## the gas-phase dissociation InMe(AsH3) → InMe + AsH3
PBE0-D3(BJ)//ωB97X-D3(BJ) results
remark: not checked against measurements
bond dissociation energy at 0 K: 0.15 eV

## α-cristobalite SiO2(101) with OSiMe3 and OH coverages of 2.4 and 2.4 nm⁻², surface O atom (bonded to H and Si, and to Al of the adsorbate; 3.4 Å below the adsorbate-free surface's top heavy atom) beside intact adsorbed AlEt3, coverage 0.61 per nm²
HSE06 ΔSCF on r²SCAN+rVV10 geometries results
remark: its lab check passed, but had no case like this; one of several forms of this termination
binding energy Eb of the oxygen 1s level with respect to the vacuum level of the surface without adsorbates (calibrated to one measured line): 538.80 eV
O 1s core-level shift with respect to the substrate line: 1.57 eV

## Si2N2O (Cmc21), O on N's site, charge +1
DFT (r2SCAN) results
remark: such values missed their lab check; the frozen core may make Si's shifts 10 to 20% too large
Si 2p binding-energy shift from the defect-free crystal in the initial-state approximation (average of 3 atoms 1.8 Å from the defect center): 1.52 eV
Si 2p binding-energy shift from the defect-free crystal in the initial-state approximation (average of 2 atoms 3.2 Å from the defect center): 0.70 eV
Si 2p binding energy shift relative to defect-free bulk in the initial-state approximation (single atom 3.5 Å from the defect centre): 0.69 eV

## Al–N(CH3)2 bond cleavage in Al(N(CH3)2)2F* giving Al(N(CH3)2)F* + N(CH3)2* on the Al termination of RuAl(100)
optB88-vdW//rev-vdW-DF2 results
remark: this method puts whole depositions too far uphill
ΔE_rxn (species adsorbed separately): 1.06 eV

## reaction HF + SiH2(OH)(SiH2SiH3) → SiH2F(OH) + Si2H6 in aqueous solution, undissociated molecules at 1 mol/L in pure water, no explicit solvent
DLPNO-CCSD(T)/CBS//B3LYP-D4 plus ωB97M-V/SMD solvation results
remark: checked against only a few measurements; the continuum hydrates HF too weakly
reaction Gibbs energy ΔrG at 25 °C: -144.2 kJ/mol

## LaAlO3 crystallized in a perovskite lattice, (001) film at +1% biaxial strain, space group Imma, pseudocubic axes a ≤ b, single domain at 0 K and fixed strain
DFT (PBEsol) results
remark: not checked against measurements
lowest principal value of the static dielectric constant κ: 25.4
intermediate principal static relative permittivity: 26.2
largest principal zero-frequency dielectric constant: 32.7

## amorphous Ga2O3, Ga atom (bonded to 5 O; 2.77 Å from the defect) at interstitial H (charge +1; as a hydroxyl; nearest metals Ga at 2.3 Å, Ga at 2.4 Å, Ga at 2.4 Å, Ga at 2.8 Å and Ga at 3.0 Å)
DFT (r2SCAN) results
remark: such values missed their lab check; a learned potential made the glass
⁷¹Ga quadrupolar coupling constant C_Q: -12.7 MHz
quadrupole asymmetry parameter η: 0.53

## pristine Co(0001), reaction CoCp2 → Co(C5H5)* + C5H5* (CoCp2 = bis(cyclopentadienyl)cobalt) at a full inhibitor layer of aniline (bound by aniline → C6H6N* + ½ H2; 2.0 per nm²), less one molecule per cell,, 1.47 nm² cell, gas at 10 Pa
transition-state theory on r²SCAN+rVV10 results
remark: not checked against measurements; from a constrained structure, not a true saddle; with estimated vibrations
log10 of the net turnover frequency in s⁻¹ at 150 °C, neglecting competing reactions: 4.3
log10 of the net turnover frequency in s⁻¹ at 250 °C, neglecting competing reactions: 4.2
log10 of the net turnover frequency in s⁻¹ at 350 °C, neglecting competing reactions: 4.0

## HfO2, polar orthorhombic phase (Pca21), clamped to the polar phase's (011) plane at +3% biaxial strain, in its own lowest orientation
r²SCAN+rVV10 results
effective number of nearest neighbors of Hf: 6.5
average bond length lav of Hf: 2.141 angstrom
effective number of nearest neighbors of O: 3.3
average bond length lav of O: 2.142 angstrom

## Ru(0001), with a quarter layer of O in hcp hollows (2×2), surface Ru atom (bonded to O and 9 Ru, and to S of the adsorbate; 1.1 Å below the adsorbate-free surface's top heavy atom; one of 2 alike) beside reacted SOCl2 (split into OS (on Ru) and 2 × Cl (on Ru)), coverage 0.99 per nm²
RPBE ΔSCF on r²SCAN+rVV10 geometries results
remark: other products may be lower
Fermi-referenced Ru 3d5/2 XPS binding energy calibrated to a single measured peak: 280.08 eV
Ru 3d5/2 core-level shift with respect to the substrate line: 0.09 eV

## Pd2Si (P-62m), interstitial O, another low site, O next to 2 Si, 1.75 Å from the nearest ideal Si site
DFT (r2SCAN) results
d_min(O-Si): 1.71 angstrom

## amorphous Si3N4 with 4.3 NH2 and 4.3 NH per nm², reaction [C7H5O2]* + Ru(EtCp)2 → EtCp* + [C7H5O2]Ru(EtCp) (Ru(EtCp)2 = bis(ethylcyclopentadienyl)ruthenium) at a full inhibitor layer of benzoic acid (bound by PhCOOH + NH2* → C7H5O2* + NH3; 4.3 per nm²), less one molecule per cell,, 1.16 nm² cell, gas at 10 Pa
transition-state theory on r²SCAN+rVV10 results
remark: not checked against measurements; from a constrained structure, not a true saddle; its edge-sharing tetrahedra may be unusually reactive; one patch of a glass that a learned potential made; the slab has a lower form; with estimated vibrations
log10 of the pre-exponential factor for the reaction from the adsorbed state in s⁻¹ at 250 °C: 12.9
log k (base 10, k in s⁻¹) for the surface reaction from the adsorbed state at 250 °C: -54.5